First-principles data

amorphous SiO2 with 4.1 OH per nm², reaction Ru(tmm)(CO)3 → Ru(tmm)(CO)2* + CO (Ru(tmm)(CO)3 = tricarbonyl(trimethylenemethane)ruthenium) at a full inhibitor layer of acetic acid (bound by AcOH + OH* → C2H3O2* + H2O; 3.4 per nm²), 1.45 nm² cell, gas at 10 Pa; transition-state theory on ωB97M-V//r2SCAN+rVV10 (remark: not checked against measurements; from a constrained structure, not a true saddle; one patch of a glass that a learned potential made; the constraint may raise the top; the slab has a lower form; with estimated vibrations); lg(r_net / s⁻¹) per site, competing pathways excluded, T = 150 °C -14.7; lg(r_net / s⁻¹) per site, competing pathways excluded, T = 250 °C -12.2; lg(r_net / s⁻¹) per site, competing pathways excluded, T = 350 °C -10.5
tricarbonyl(2,3-dimethylbutadiene)ruthenium adsorbed on Si(100)-(2×1), with one OH and one H on each dimer, and every OH on the same side of the row, coverage 0.85 × 10¹⁴ cm⁻², molecular state; HSE06-D3//r2SCAN+rVV10 (remark: not checked against measurements); binding energy to the surface (negative if bound) -0.73 eV